We ran HSE06 on BeCdHgSe3 (space group P3m1) (-0.5% isotropic strain within the (0001) plane) and found that its calculated direct gap E_g,dir is 1.199 eV, its m_h* (harmonic average over directions) is 0.270 m0, its elastic strain energy is 0.406 meV/atom and its mean in-plane normal stress in the tension-positive convention is -0.441 GPa.
We ran HLE17 on Sr3TiGeO7 (space group I4mm) (fixed Sr3TiSnO7 cell) and found that its calculated direct gap E_g,dir is 2.231 eV.